Compound, Symmetry, System, Method, Remark, Result
Ag14AuGa, Amm2, 197Au nuclear gamma resonance (NGR) spectrum, DFT (r2SCAN), -, quadrupole splitting (QS) at the Au site 0.59 mm/s; zz component of the Au electric-field-gradient tensor in its principal axis system 4.84 ×10²¹ V/m²; (Vxx − Vyy)/Vzz at the Au site 0.98
BaCrSe2, P4/nmm, -, r2SCAN + SOC, -, magnetocrystalline anisotropy energy per unit volume -0.053 MJ/m³; magnetocrystalline anisotropy (MCA) -0.036 meV per magnetic atom
Ba3Ir2Ga3, Cmcm, -, DFT (r2SCAN), -, zz component of the Ir electric-field-gradient tensor in its principal axis system -11.6 ×10²¹ V/m²; (Vxx − Vyy)/Vzz at the Ir site 0.53; magnitude of CQ(Ir) 230 MHz; highest NQR transition frequency for Ir 120 MHz
4H-AlN, P63mc, -, DFT (r2SCAN), -, NLO coefficient d_powder 0.87 pm/V; d_max for E(2ω) ∥ E(ω) 1.86 pm/V; Miller's delta 0.025 pm/V
RbAgHgCl5, C2/c, -, r2SCAN+rVV10, -, (Vxx − Vyy)/Vzz at the Ag site 0.49
BaNiIrCu, R3m, -, DFT (r2SCAN), -, zz component of the Ir electric-field-gradient tensor in its principal axis system 8.85 ×10²¹ V/m²; (Vxx − Vyy)/Vzz at the Ir site 0.00; magnitude of CQ(Ir) 175 MHz; highest NQR transition frequency for Ir 87.3 MHz
BeCN2, I-4m2, O_N defect, r2SCAN with HSE06 band edges, -, (−1/−2) level's depth below the conduction band minimum 0.50 eV; (−2/−3) level's depth below the conduction band minimum 0.01 eV
α-iron tetraphosphide, P2_1/c, -, r2SCAN + SOC, "The undoped crystal's own electrons and holes change the coefficient by 10 μV/K or more up to 10¹⁸ per cm³ at 900 K, and the second set's often at heavier doping and lower temperature too. Those values hang on the gap, and on giving electrons and holes the same relaxation time. r2SCAN usually makes a gap too narrow", intrinsic S(600 K) along the σ_max axis -592 μV/K; undoped Seebeck coefficient along the second-best conducting direction at 600 K 222 μV/K
Ti3Ni, Cmcm, -, DFT (r2SCAN), -, number of electrons per f.u. not assigned to any atom 0.17
Li2TaNbO6, R3, "Ti_Nb defect, growth conditions giving the lowest defect formation energy", r2SCAN with HSE06 band edges, -, formation energy at the VBM for charge state +3 -1.73 eV; formation energy at the VBM for charge state +2 -0.67 eV; formation energy at the VBM for charge state -1 3.01 eV
Nb2Co2Pd, P4/mbm, -, r2SCAN + SOC, -, magnetocrystalline anisotropy energy per unit volume 0.0078 MJ/m³; magnetocrystalline anisotropy (MCA) 0.0017 meV per magnetic atom
LaCo2Ni, R3m, -, r2SCAN + SOC, -, magnetocrystalline anisotropy energy per unit volume -1.40 MJ/m³; magnetocrystalline anisotropy (MCA) -0.31 meV per magnetic atom
La2Pt6GaB, I4mm, -, DFT (r2SCAN), -, (Vxx − Vyy)/Vzz at the La site 0.08
Sr2Ag3In4Sn, P-4m2, -, DFT (r2SCAN), -, shear modulus of elasticity 13.5 GPa; Young modulus 37.1 GPa; universal anisotropy index A^U 1.4
K2Zn(H2P2O7)2·2H2O, P-1, free holes, HSE06 + SOC, "The holes are so heavy that they may hop rather than move in bands, which the calculation assumes", (S²σ/τ)_max at T = 300 K 4.6 ×10¹⁰ W/(m K² s); (S²σ/τ)_max at T = 600 K 5.0 ×10¹⁰ W/(m K² s); (S²σ/τ)_max at T = 900 K 4.9 ×10¹⁰ W/(m K² s)
CoPdZn2, P4/mmm, -, DFT (r2SCAN), -, spin wave stiffness D 547 meV Å²; exchange stiffness constant 6.4 pJ/m
Ag2Au4Sb, I4/mmm, 197Au Mössbauer spectrum, DFT (r2SCAN), -, quadrupole splitting (QS) at the Au site 0.71 mm/s; zz component of the Au electric-field-gradient tensor in its principal axis system 6.31 ×10²¹ V/m²; (Vxx − Vyy)/Vzz at the Au site 0.64
Mg2NiIr, P4/mmm, 193Ir nuclear gamma resonance (NGR) spectrum, DFT (r2SCAN), -, (Vxx − Vyy)/Vzz at the Ir site 0.02
Ge7Si25, P1, n-type carriers, r2SCAN + SOC, "The undoped crystal's own electrons and holes change the coefficient by 10 μV/K or more up to 10¹⁸ per cm³ at 600 K and up to 10¹⁹ at 900 K, and the second set's often at heavier doping and lower temperature too. Those values hang on the gap, and on giving electrons and holes the same relaxation time. r2SCAN usually makes a gap too narrow. HSE06 gives these bands a gap of 1.03 eV", (S²σ/τ)_max at T = 900 K 62 ×10¹⁰ W/(m K² s)
Mg5AuIn4, P4/mmm, -, DFT (r2SCAN), -, zz component of the Au electric-field-gradient tensor in its principal axis system 6.58 ×10²¹ V/m²; (Vxx − Vyy)/Vzz at the Au site 0.00; magnitude of CQ(Au) 87.0 MHz; highest NQR transition frequency for Au 43.5 MHz
Li2CeYSe4, P2/m, -, DFT (r2SCAN), -, average volume of lithium atoms by Bader partitioning 4.2 Å³; average volume of cerium atoms by Bader partitioning 20.7 Å³; average volume of yttrium atoms by Bader partitioning 15.2 Å³; average volume of selenium atoms by Bader partitioning 37.6 Å³
WCo7, P-6m2, -, r2SCAN + SOC, -, magnetocrystalline anisotropy energy per unit volume -1.65 MJ/m³; magnetocrystalline anisotropy (MCA) -0.13 meV per magnetic atom
a-Al2O3–InGaSb2 interface, -, -, DFT (r2SCAN), a learned potential made the glass; this method failed its lab check, insulator density 3.015 g/cm³; gate dielectric optical permittivity ε_opt 2.713
Pd3Cu2Au2, C2/m, -, DFT (r2SCAN), -, zz component of the Au electric-field-gradient tensor in its principal axis system -2.46 ×10²¹ V/m²; (Vxx − Vyy)/Vzz at the Au site 0.29
MgZr2Ir2, Immm, 193Ir nuclear gamma resonance (NGR) spectrum, DFT (r2SCAN), -, quadrupole splitting (QS) at the Ir site 4.54 mm/s; zz component of the Ir electric-field-gradient tensor in its principal axis system 25.8 ×10²¹ V/m²; (Vxx − Vyy)/Vzz at the Ir site 0.94
IrIn6Sb2, P-62m, -, r2SCAN+rVV10, -, zz component of the Ir electric-field-gradient tensor in its principal axis system 7.25 ×10²¹ V/m²; (Vxx − Vyy)/Vzz at the Ir site 0.00; magnitude of CQ(Ir) 143 MHz; highest NQR transition frequency for Ir 71.6 MHz
strontium tantalum oxynitride, Cc, -, DFT (r2SCAN), -, max. phononic bandgap width 40 cm-1
CsMnTe2, C2/m, -, r2SCAN + SOC, -, orbital moment μL of Mn for b-axis magnetisation 0.045 μ_B; orbital contribution to the Mn magnetic moment with spins oriented along [0.27 −0.01 1] 0.044 μ_B
Ibam SiSe2(110) on P-43m Cu3TaSe4(100), -, -, r2SCAN+rVV10, -, W_sep 0.20 J/m²; interface dipole Δ -1.41 eV
lutetium niobate, C2/m, 300 K, DFT (r2SCAN), -, median group velocity of heat-carrying phonons along the direction of lowest thermal conductivity 1.9 km/s; median heat-carrier lifetime in the least thermally conductive direction 5.9 ps
YIrGa4, Pmma, 193Ir nuclear gamma resonance (NGR) spectrum, DFT (r2SCAN), -, quadrupole splitting (QS) at the Ir site -1.36 mm/s; zz component of the Ir electric-field-gradient tensor in its principal axis system -8.64 ×10²¹ V/m²; (Vxx − Vyy)/Vzz at the Ir site 0.34
Sc2Co2Si, Immm, -, r2SCAN + SOC, -, orbital moment μL of Sc for b-axis magnetisation -0.010 μ_B; orbital moment μL of Si for b-axis magnetisation 0.003 μ_B; orbital moment per Sc atom (M ∥ c) -0.004 μ_B; orbital moment per Co atom (M ∥ c) 0.050 μ_B; orbital moment per Si atom (M ∥ c) 0.002 μ_B